formula  symmetry  case  functional  result
Ba₂H₃NO₆  P6̄2m, No. 189  -  DFT-PBEsol  E_form -1.66 eV/atom
KFe₂S₆  Fd3̄m, No. 227  lattice parameters set to KOs₂S₆ values  DFT-PBE  mean nearest-neighbour distance 2.454 Å; average nearest-neighbor distance at the 6-coordinate Fe site 2.312 Å